Q: What does r2SCAN give for Mo1 V2 (space group P-3m1, No. 164) (spin polarisation off)?
A: The ΔEf is -0.10 eV per atom.